First-principles data

With PET-MAD-S 1.6 (machine-learned potential), we obtain for ordered Si₀.₅Ge₀.₁₂₅Sn₀.₃₇₅ (P2, No. 3) (uniaxially strained by +1% along [010]) a total energy per atom referenced to zero strain of 0.553 meV atom⁻¹ and a σ_uniaxial (tensile > 0) of 0.689 GPa.

With GGA-PBE, we obtain for Ga₃As₂Sb (Imm2, No. 44) (ε_biax = -1% in the (100) plane) a total energy per atom referenced to zero strain of 2.021 meV atom⁻¹ and an avg. in-plane stress (+ = tension) of -1.213 GPa.

With GGA-PBEsol, we obtain for ordered In₀.₅Ga₀.₅As₀.₇₅P₀.₂₅ (P3m1, No. 156) (ε_biax = +1% in the (101̄0) plane) a total energy per atom referenced to zero strain of 1.677 meV atom⁻¹ and an avg. in-plane stress (+ = tension) of 1.195 GPa.

With EAM (force field), we obtain for TiTaNi2Al4 (Pmm2) (+0.75% shear strain between [001] and [010]) (remark: doubtful: it relaxed to a cell whose proportions differ from the given one's by over 8%) a total energy per atom referenced to zero strain of 0.022 meV atom⁻¹ and a stress in shear of 0.048 GPa.

With GGA-PBEsol, we obtain for 4H-Ge (ε_biax = +1.5% in the (101̄0) plane) a total energy per atom referenced to zero strain of 4.878 meV atom⁻¹ and an avg. in-plane stress (+ = tension) of 2.212 GPa.

With GGA-PBE, we obtain for ordered In₀.₂₅Ga₀.₇₅P₀.₂₅As₀.₇₅ (Pmm2, No. 25) (uniaxially strained by +3% along [010]) a total energy per atom referenced to zero strain of 6.156 meV atom⁻¹ and a σ_uniaxial (tensile > 0) of 2.625 GPa.

Calculations on NaLi2CuTiSe4 (P-42m) (-1% biaxial strain in the (001) plane) with PET-MAD-S 1.6 (machine-learned potential) yield a total energy per atom referenced to zero strain of 0.825 meV atom⁻¹ and an avg. in-plane stress (+ = tension) of -0.541 GPa.

With r²SCAN, we obtain for intermetallic V₁₂AlSn₃ (Pmmm, No. 47) (ε_biax = +0.75% in the (100) plane) a total energy per atom referenced to zero strain of 0.867 meV atom⁻¹ and an avg. in-plane stress (+ = tension) of 1.377 GPa.

With MACE-MPA-0 (machine-learned potential), we obtain for HfZr2NbO8 (Pmm2) (+1.6% uniaxial strain along [001], other dimensions held) a total energy per atom referenced to zero strain of 2.695 meV atom⁻¹ and a σ_uniaxial (tensile > 0) of 4.559 GPa.

Calculations on tin silicide (SnSi₁₁) (R3, No. 146) (ε_biax = +1.5% in the (0001) plane) with GFN1-xTB (tight binding) yield a total energy per atom referenced to zero strain of 5.405 meV atom⁻¹ and an avg. in-plane stress (+ = tension) of 2.499 GPa.

Calculations on yttrium scandium gallium nitride (YSc₂Ga₃N₆) (C2, No. 5) (ε_biax = +1% in the (010) plane) with PET-OMat-S+D3(BJ) (machine-learned potential) yield a total energy per atom referenced to zero strain of 2.758 meV atom⁻¹ and an avg. in-plane stress (+ = tension) of 3.959 GPa.

Calculations on Ni₂SiO₄ spinel ((111) biaxial strain, ε_∥ = +2.4%, ε_⊥ = 0) with MACE-MPA-0 (machine-learned potential) yield a total energy per atom referenced to zero strain of 17.65 meV atom⁻¹ and an avg. in-plane stress (+ = tension) of 11.34 GPa.

Calculations on Pb6S5Se (C2/m) (+3% biaxial strain in the (001) plane, other dimensions held) with r²SCAN yield a total energy per atom referenced to zero strain of 18.16 meV atom⁻¹ and an avg. in-plane stress (+ = tension) of 3.396 GPa.

With PET-OMAD-S+D3(BJ) (machine-learned potential), we obtain for Ti₂Sn₃S₅Se₅ (P3m1, No. 156) ((0001) biaxial strain, ε_∥ = +3%, ε_⊥ = 0) a total energy per atom referenced to zero strain of 17.39 meV atom⁻¹ and an avg. in-plane stress (+ = tension) of 4.214 GPa.

Calculations on ordered Mg₀.₇₅Zn₀.₂₅O (R3̄m, No. 166) (ε_biax = -2.25% in the (101̄0) plane) with rigid-ion Morse (force field) yield a total energy per atom referenced to zero strain of 11.08 meV atom⁻¹ and an avg. in-plane stress (+ = tension) of -8.701 GPa.

With r²SCAN, we obtain for FePI (Pmn2₁, No. 31) (uniaxially strained by -1% along [010]) a total energy per atom referenced to zero strain of 0.531 meV atom⁻¹ and a σ_uniaxial (tensile > 0) of -0.896 GPa.